Mg3Si2O5(OH)4 in P63cm
functional: r2SCAN+rVV10
root-mean-square displacement of Mg along one axis at 0 K: 0.050 Å
root-mean-square displacement of H along one axis at 0 K: 0.144 Å
root-mean-square displacement of Si along one axis at 0 K: 0.041 Å
root-mean-square displacement of O along one axis at 0 K: 0.056 Å

monoclinic BiMgVO5 in P21/c
functional: r2SCAN
root-mean-square displacement of Bi along one axis at 0 K: 0.031 Å
root-mean-square displacement of Mg along one axis at 0 K: 0.051 Å
root-mean-square displacement of V along one axis at 0 K: 0.038 Å
root-mean-square displacement of O along one axis at 0 K: 0.061 Å

orthorhombic SrMgO2 in Pnma
functional: r2SCAN
root-mean-square displacement of Sr along one axis at 0 K: 0.039 Å
root-mean-square displacement of Mg along one axis at 0 K: 0.049 Å
root-mean-square displacement of O along one axis at 0 K: 0.058 Å

tetragonal YCu2Si2 in I4/mmm
functional: r2SCAN
root-mean-square displacement of Y along one axis at 0 K: 0.037 Å
root-mean-square displacement of Cu along one axis at 0 K: 0.044 Å
root-mean-square displacement of Si along one axis at 0 K: 0.047 Å

orthorhombic BaSn in Cmcm
functional: r2SCAN
root-mean-square displacement of Ba along one axis at 0 K: 0.043 Å
root-mean-square displacement of Sn along one axis at 0 K: 0.043 Å

tetragonal In4GeS3 in I4/mmm
functional: r2SCAN
root-mean-square displacement of In along one axis at 0 K: 0.043 Å
root-mean-square displacement of Ge along one axis at 0 K: 0.045 Å
root-mean-square displacement of S along one axis at 0 K: 0.058 Å

triclinic Mg2MnAsO6 in P1
functional: r2SCAN+U
root-mean-square displacement of Mg along one axis at 0 K: 0.049 Å
root-mean-square displacement of Mn along one axis at 0 K: 0.037 Å
root-mean-square displacement of As along one axis at 0 K: 0.031 Å
root-mean-square displacement of O along one axis at 0 K: 0.051 Å

monoclinic Eu3(BO3)2 in C2/c
functional: r2SCAN
root-mean-square displacement of Eu along one axis at 0 K: 0.035 Å
root-mean-square displacement of B along one axis at 0 K: 0.054 Å
root-mean-square displacement of O along one axis at 0 K: 0.061 Å

cubic MgPd2Sn in Fm-3m
functional: r2SCAN
root-mean-square displacement of Mg along one axis at 0 K: 0.057 Å
root-mean-square displacement of Pd along one axis at 0 K: 0.045 Å
root-mean-square displacement of Sn along one axis at 0 K: 0.037 Å

triclinic CoVO3 in P-1
functional: r2SCAN+U
root-mean-square displacement of Co along one axis at 0 K: 0.040 Å
root-mean-square displacement of V along one axis at 0 K: 0.038 Å
root-mean-square displacement of O along one axis at 0 K: 0.053 Å

tetragonal beryllium selenide (BeSe) in P42/mnm
functional: r2SCAN
root-mean-square displacement of Be along one axis at 0 K: 0.068 Å
root-mean-square displacement of Se along one axis at 0 K: 0.040 Å

orthorhombic Ba2InGaO5 in Imma
functional: r2SCAN
root-mean-square displacement of Ba along one axis at 0 K: 0.037 Å
root-mean-square displacement of In along one axis at 0 K: 0.033 Å
root-mean-square displacement of Ga along one axis at 0 K: 0.036 Å
root-mean-square displacement of O along one axis at 0 K: 0.064 Å

orthorhombic SrZnZr2N4 in Cmcm
functional: r2SCAN
root-mean-square displacement of Sr along one axis at 0 K: 0.039 Å
root-mean-square displacement of Zn along one axis at 0 K: 0.037 Å
root-mean-square displacement of Zr along one axis at 0 K: 0.036 Å
root-mean-square displacement of N along one axis at 0 K: 0.055 Å

CaHfV2O8 in I-4m2
functional: r2SCAN
root-mean-square displacement of Ca along one axis at 0 K: 0.044 Å
root-mean-square displacement of Hf along one axis at 0 K: 0.029 Å
root-mean-square displacement of V along one axis at 0 K: 0.036 Å
root-mean-square displacement of O along one axis at 0 K: 0.060 Å

trigonal Ba2SrSi6O12N2 in P-3
functional: r2SCAN
root-mean-square displacement of Ba along one axis at 0 K: 0.039 Å
root-mean-square displacement of Sr along one axis at 0 K: 0.043 Å
root-mean-square displacement of Si along one axis at 0 K: 0.041 Å
root-mean-square displacement of O along one axis at 0 K: 0.058 Å
root-mean-square displacement of N along one axis at 0 K: 0.052 Å

hexagonal K6CdO4 in P63mc
functional: r2SCAN
root-mean-square displacement of K along one axis at 0 K: 0.062 Å
root-mean-square displacement of Cd along one axis at 0 K: 0.040 Å
root-mean-square displacement of O along one axis at 0 K: 0.070 Å

orthorhombic Cd3TeSe2 in Fdd2
functional: r2SCAN+rVV10
root-mean-square displacement of Cd along one axis at 0 K: 0.049 Å
root-mean-square displacement of Te along one axis at 0 K: 0.043 Å
root-mean-square displacement of Se along one axis at 0 K: 0.046 Å

hexagonal Sr3(BO3)As in P63/mmc
functional: r2SCAN
root-mean-square displacement of Sr along one axis at 0 K: 0.042 Å
root-mean-square displacement of B along one axis at 0 K: 0.053 Å
root-mean-square displacement of As along one axis at 0 K: 0.045 Å
root-mean-square displacement of O along one axis at 0 K: 0.060 Å

orthorhombic PbMn2SnO8 in Cmmm
functional: r2SCAN+U
root-mean-square displacement of Pb along one axis at 0 K: 0.027 Å
root-mean-square displacement of Mn along one axis at 0 K: 0.034 Å
root-mean-square displacement of Sn along one axis at 0 K: 0.030 Å
root-mean-square displacement of O along one axis at 0 K: 0.055 Å

triclinic Al11O15N in P1
functional: r2SCAN
root-mean-square displacement of Al along one axis at 0 K: 0.042 Å
root-mean-square displacement of O along one axis at 0 K: 0.049 Å
root-mean-square displacement of N along one axis at 0 K: 0.046 Å

MgZr3N in Pm-3m
functional: r2SCAN
root-mean-square displacement of Mg along one axis at 0 K: 0.054 Å
root-mean-square displacement of Zr along one axis at 0 K: 0.038 Å
root-mean-square displacement of N along one axis at 0 K: 0.054 Å

monoclinic Ni2Co(PO4)2 in P21
functional: r2SCAN+U
root-mean-square displacement of Ni along one axis at 0 K: 0.040 Å
root-mean-square displacement of Co along one axis at 0 K: 0.041 Å
root-mean-square displacement of P along one axis at 0 K: 0.039 Å
root-mean-square displacement of O along one axis at 0 K: 0.054 Å

trigonal Mg2ZnAs2 in P3m1
functional: r2SCAN
root-mean-square displacement of Mg along one axis at 0 K: 0.064 Å
root-mean-square displacement of Zn along one axis at 0 K: 0.050 Å
root-mean-square displacement of As along one axis at 0 K: 0.043 Å

trigonal Sr3Ga3SbSi2O14 in P321
functional: r2SCAN
root-mean-square displacement of Sr along one axis at 0 K: 0.041 Å
root-mean-square displacement of Ga along one axis at 0 K: 0.037 Å
root-mean-square displacement of Sb along one axis at 0 K: 0.030 Å
root-mean-square displacement of Si along one axis at 0 K: 0.042 Å
root-mean-square displacement of O along one axis at 0 K: 0.059 Å

La3ONS2 in C2/m
functional: r2SCAN
root-mean-square displacement of La along one axis at 0 K: 0.034 Å
root-mean-square displacement of O along one axis at 0 K: 0.059 Å
root-mean-square displacement of N along one axis at 0 K: 0.058 Å
root-mean-square displacement of S along one axis at 0 K: 0.055 Å

cubic gadolinium zirconate (Gd2Zr2O7) in Fd-3m
functional: r2SCAN
root-mean-square displacement of Gd along one axis at 0 K: 0.037 Å
root-mean-square displacement of Zr along one axis at 0 K: 0.033 Å
root-mean-square displacement of O along one axis at 0 K: 0.058 Å

monoclinic Ba2SrY2Cu2PtO10 in C2/m
functional: r2SCAN
root-mean-square displacement of Ba along one axis at 0 K: 0.038 Å
root-mean-square displacement of Sr along one axis at 0 K: 0.040 Å
root-mean-square displacement of Y along one axis at 0 K: 0.034 Å
root-mean-square displacement of Cu along one axis at 0 K: 0.039 Å
root-mean-square displacement of Pt along one axis at 0 K: 0.026 Å
root-mean-square displacement of O along one axis at 0 K: 0.058 Å

tetragonal gallium(II) oxide (GaO) in P41212
functional: r2SCAN
root-mean-square displacement of Ga along one axis at 0 K: 0.039 Å
root-mean-square displacement of O along one axis at 0 K: 0.060 Å

tetragonal BaNd2PdO5 in P4/mbm
functional: r2SCAN
root-mean-square displacement of Ba along one axis at 0 K: 0.039 Å
root-mean-square displacement of Nd along one axis at 0 K: 0.031 Å
root-mean-square displacement of Pd along one axis at 0 K: 0.032 Å
root-mean-square displacement of O along one axis at 0 K: 0.061 Å

Y2NiRhO6 in P21/c
functional: r2SCAN+U
root-mean-square displacement of Y along one axis at 0 K: 0.036 Å
root-mean-square displacement of Ni along one axis at 0 K: 0.038 Å
root-mean-square displacement of Rh along one axis at 0 K: 0.030 Å
root-mean-square displacement of O along one axis at 0 K: 0.055 Å

calcium ferrite-type magnesium aluminum oxide
functional: r2SCAN
root-mean-square displacement of Mg along one axis at 0 K: 0.054 Å
root-mean-square displacement of Al along one axis at 0 K: 0.041 Å
root-mean-square displacement of O along one axis at 0 K: 0.049 Å

Na2RuO3 in C2/c
functional: r2SCAN
root-mean-square displacement of Na along one axis at 0 K: 0.060 Å
root-mean-square displacement of Ru along one axis at 0 K: 0.031 Å
root-mean-square displacement of O along one axis at 0 K: 0.053 Å